Simulation summary

[PBEsol] Si: the Si(001) surface with 1 Ge and 3 H added, structure 154ac7: total energy change from the initial state = -0.37 eV